DFT results

ZrTaNb4N6 [C2/m, monoclinic], at p = 2.5 GPa
functional: DFT (r2SCAN)
density of electronic states g(E) within roughly 0.4 eV on either side of the Fermi level: 0.292 states/eV per atom

NbSi7C8 [P3m1, trigonal]
functional: GFN1-xTB (tight binding)
density of electronic states g(E) within roughly 0.4 eV on either side of the Fermi level: 0.235 states/eV per atom

VSiCSn [P3m1]
functional: DFT (LDA)
density of electronic states g(E) within roughly 0.4 eV on either side of the Fermi level: 0.787 states/eV per atom
degree of spin polarisation around EF: 14.56 %
largest local spin magnetic moment μ_spin: 1.575 μ_B

NbCo4Ni3Si4 [Pm, monoclinic]
functional: DFT-PBE
density of electronic states g(E) within roughly 0.4 eV on either side of the Fermi level: 0.809 states/eV per atom

Hf3VSi8 [C222, orthorhombic]
functional: DFT (r2SCAN)
density of electronic states g(E) within roughly 0.4 eV on either side of the Fermi level: 0.256 states/eV per atom

Sb10Te3 [R-3m, rhombohedral], biaxial ε∥ = -3%, (0001) plane
functional: DFT-PBEsol
density of electronic states g(E) within roughly 0.4 eV on either side of the Fermi level: 0.252 states/eV per atom
strain energy per atom: 13.07 meV/atom
avg. in-plane stress (+ = tension): -1.986 GPa

In6PAs2Sb3 [Cm, monoclinic], biaxial ε∥ = -1%, (100) plane
functional: DFT-PBE
density of electronic states g(E) within roughly 0.4 eV on either side of the Fermi level: 0.408 states/eV per atom
strain energy per atom: 1.435 meV/atom
avg. in-plane stress (+ = tension): -0.617 GPa

WCo2Al [Fm-3m, cubic], ferromagnetic (110) sheets with alternating magnetization
functional: DFT-PBE
density of electronic states g(E) within roughly 0.4 eV on either side of the Fermi level: 0.811 states/eV per atom
largest local spin magnetic moment μ_spin: 0.852 μ_B
relative energy (reference: run with ferromagnetic initial moments): 3.31 meV per Co atom